We ran r²SCANh on AuO6Tb3 in P-1, triclinic (remark: 4f levels left out) and found that its theoretical band gap is 3.2 eV.